[HSE] AlP (aluminum monophosphide), film with its surfaces parallel to the (110) planes, about 8 Å thick, with Sb for the outermost P: calculated band gap = 0.76 eV
[GGA-PBEsol] Ag (metallic silver), film with its surfaces parallel to the (112̄0) planes, about 7 Å thick, with Cu for the outermost Ag: calculated band gap = 0.00 eV
[HSE06@PBE] (001) NaSb surface [No. 14], 11.0 Å film: calculated band gap = 1.34 eV [measured: bulk NaSb (monoclinic, P21/c): band gap 0.8 eV (approximate)]
[GGA-PBE] Ge (germanium), (111) face, 6.7 Å film, hydrogen-capped: calculated band gap = 0.56 eV